[HSE06-D3//r2SCAN+rVV10] SiCl4 adsorbed on fluorinated monoclinic ZrO2(001), with 7.5 bridging F per nm², coverage 0.93 per nm², intact (remark: not checked against measurements; at best metastable, as a reacted form is lower in r2SCAN+rVV10): electronic adsorption energy ΔE_ads, exothermic negative = -0.69 eV
[RPA@PBEsol//r2SCAN+rVV10] SiH4 on a fluorinated bixbyite Y2O3(111) slab with 3.1 F in bridging sites per nm², 0.52 intact molecules per nm² (remark: not checked against measurements): electronic adsorption energy ΔE_ads, exothermic negative = -0.43 eV
[optB88-vdW//rev-vdW-DF2] O2 on δ-Ni2Si(100), Ni-terminated, in the b < a < c axis setting (remark: the same calculation in rev-vdW-DF2 missed its lab check; some starts fell apart, so it may be short-lived): adsorbate binding energy (negative = attractive) = -1.85 eV, E_f (vs. H2O(g), H2(g)) = 2.92 eV
[RPBE-D3//r2SCAN+rVV10] CHF3 at the mono-H-terminated Si(110) surface, one H per topmost Si, 0.80 intact molecules per nm² (remark: not checked against measurements): electronic adsorption energy ΔE_ads, exothermic negative = -0.12 eV